{"formula": "CaY2ZrP4", "sg": "P2/m", "xc": "DFT-LDA", "average DOS within approximately ±0.4 eV of the Fermi level [states/eV per atom]": 0.178}